First-principles data

Ti2ZnN [P63/mmc], Ni substituting for Zn, 1 in 8 by r2SCAN → DOS within ~0.4 eV of E_F 0.538 states/eV per atom
Ta2CN [P-6m2], titanium replacing tantalum (site 1 of 4), 4.17% Ti doping by OFR2 → DOS within ~0.4 eV of E_F 0.544 states/eV per atom
ordered MoIn0.5Ga0.5O4 [Imm2] by r2SCAN → DOS within ~0.4 eV of E_F 0.238 states/eV per atom, spin polarization around the Fermi energy 79.33 %, highest spin moment of any atom 1.235 μ_B, mixing energy relative to MoGaO4 and MoInO4 in the I41md structure 13.96 meV atom⁻¹
HfZrSn [Pnma] by r2SCAN → DOS within ~0.4 eV of E_F 0.754 states/eV per atom
V3Cr intermetallic [P4/mmm] by LDA → DOS within ~0.4 eV of E_F 1.377 states/eV per atom
niobium chromium nitride NbCrN [P4/nmm], neutral nitrogen vacancy, 24-site supercell by HSE12s → DOS within ~0.4 eV of E_F 0.329 states/eV per atom
Ti2Ta2Ru3Cu [R3m], neutral Ti vacancy (next to 3 Cu and 5 Ru), 32-atom cell by HSE06 → DOS within ~0.4 eV of E_F 0.320 states/eV per atom
TiMo2SiC4 [P3m1] by LDA → DOS within ~0.4 eV of E_F 0.308 states/eV per atom
ordered TiMoS2.5Te1.5 [P3m1] by r2SCAN+SOC → DOS within ~0.4 eV of E_F 0.406 states/eV per atom
iron palladium phosphide FePdP [P4/nmm], antimony replacing phosphorus, 1 of 8 replaced by MVS → DOS within ~0.4 eV of E_F 0.767 states/eV per atom, spin polarization around the Fermi energy -63.70 %, M_tot per cell 8.336 μ_B, highest spin moment of any atom 1.331 μ_B
HfZr2TiN4 [C2/m] by r2SCAN+D3(BJ)-ATM → DOS within ~0.4 eV of E_F 0.367 states/eV per atom
lanthanum palladium indium silicide La2Pd3InSi4 [P-4m2], neutral palladium antisite on the lanthanum site, 30-site supercell by PBEsol → DOS within ~0.4 eV of E_F 0.375 states/eV per atom
ScTaCr4 intermetallic [F-43m] by LDA → DOS within ~0.4 eV of E_F 0.688 states/eV per atom
La3NiAl5 intermetallic [P31m], neutral aluminum vacancy (6-fold site), 27-site supercell by r2SCAN+rVV10 → DOS within ~0.4 eV of E_F 0.614 states/eV per atom
niobium silicide Nb5Si3 [Fmmm], chromium replacing silicon (9-fold site), 1 of 12 replaced by HSE06 → DOS within ~0.4 eV of E_F 0.321 states/eV per atom
L21 MnCo2Al by rMS-RPBEl → DOS within ~0.4 eV of E_F 0.637 states/eV per atom, spin polarization around the Fermi energy 61.01 %, highest spin moment of any atom 2.736 μ_B
MnB [Cmcm], C substituting for B, 12.5% C by r2SCAN → DOS within ~0.4 eV of E_F 0.365 states/eV per atom, spin polarization around the Fermi energy 2.79 %, M_tot per cell 15.94 μ_B, highest spin moment of any atom 2.174 μ_B
L12 VNi3 [Pm-3m] by PBEsol → DOS within ~0.4 eV of E_F 1.176 states/eV per atom, spin polarization around the Fermi energy 52.55 %, highest spin moment of any atom 0.846 μ_B
Ba6RhPd2Au intermetallic [R3] by LDA → DOS within ~0.4 eV of E_F 0.618 states/eV per atom
Ni2AlSi2Ge [P21] by LDA → DOS within ~0.4 eV of E_F 0.227 states/eV per atom
yttrium chromium carbide Y2Cr2C3 [C2/m], boron replacing carbon (3-fold site), 1 of 12 replaced by r2SCAN → DOS within ~0.4 eV of E_F 0.577 states/eV per atom
YHfPt6 intermetallic [P4/mmm] by r2SCAN → DOS within ~0.4 eV of E_F 0.490 states/eV per atom
tungsten nickel boride W2NiB2 [Immm], aluminum replacing boron, 1 of 14 replaced by r2SCAN → DOS within ~0.4 eV of E_F 0.309 states/eV per atom
NbVFe2 [P4/mmm] by r2SCAN+rVV10 (remark: doubtful) → DOS within ~0.4 eV of E_F 0.809 states/eV per atom, spin polarization around the Fermi energy 17.36 %, highest spin moment of any atom 2.234 μ_B